Computed values

[DFT-PBE] PdPt₅ [P6̄m2]: volume = 15.7 Å³/atom
[DFT (LDA)] PbTiO₄ [Cmmm], +2.4% biaxial strain in the (001) plane: longest distance from Ti to its first shell of neighbours = 1.979 Å, strain normal to the (001) plane = -1.585 %
[r2SCAN+D3(BJ)] ordered Cs₀.₅Rb₀.₅GeBr₃ [Pm]: computed smallest direct gap = 3.669 eV
[rSCAN] ordered In₀.₅Ga₀.₅P₀.₅Sb₀.₅ [P3m1], -1.2% biaxial strain in the (0001) plane: computed band gap = 0.17 eV
[DFT (LDA)] ordered Ba₀.₅Ca₀.₅MnO₃ [P6̄m2], on the lattice of BaSrMn2O6: magnetic moment = 0.58 μB/atom
[DFT-HSE06] LiBiSe₂ [P4mm] (remark: doubtful: the step to a band edge, which was taken from another method's bands, may not hold here): computed band gap = 0.68 eV
[DFT-PBE] ZrCrGe2 [Immm]: formation energy = -0.46 eV/atom
[HSE06@PBE] BiPO4 [Cmcm], at 3 GPa: computed smallest direct gap = 5.628 eV